Calculated properties

compound  symmetry  case  functional  remark  axial ⁹³Nb hyperfine coupling b (A∥ = a + 2b) [MHz]
4H-carborundum  -  Nb substitutional on Si (NbSi), 4H polytype, charge 0, spin 1/2, on the quasi-cubic site of Si, about C1 symmetry, nucleus: Nb with 4 C at 2.02 to 2.12 Å, part of the defect and with the most spin  r2SCAN on HSE06 geometries  transition-metal guests' couplings missed their lab check; not fully relaxed; the orbital term is left out, and may be large; in a test radical the isotropic part was over 25% off the all-electron value  -61.5
m-zirconium(IV) oxide  -  Nb–Sc complex (NbZr–ScZr), charge -1, spin 1/2, about C1 symmetry, nucleus: Nb with 7 O at 1.96 to 2.31 Å, part of the defect and with the most spin  r2SCAN on HSE06 geometries  transition-metal guests' couplings missed their lab check; the orbital term is left out, and may be large; in a test radical the isotropic part was over 25% off the all-electron value  98.4
wurtzite gallium mononitride  -  Nb substitutional on Ga (NbGa), charge 0, spin 1, about C3v symmetry, nucleus: Nb with 4 N at 2.06 to 2.16 Å, part of the defect and with the most spin  r2SCAN on HSE06 geometries  transition-metal guests' couplings missed their lab check; the orbital term is left out, and may be large; in a test radical the isotropic part was over 25% off the all-electron value  19.7
monoclinic HfO2  P21/c  Ba on Hf's site next to Nb on Hf's site, charge -2, spin 1/2, about C1 symmetry, nucleus: Nb with 7 O at 1.92 to 2.38 Å, part of the defect and with the most spin  DD-PBE0 on HSE06 geometries  transition-metal guests' couplings missed their lab check; the orbital term is left out, and may be large  -101